1. TaSi2 on Si(001), with segregated P: r2SCAN with HSE06 band edges (remark: this method failed its lab check) n-type Schottky barrier height 0.56 eV, p-type Schottky barrier height 0.56 eV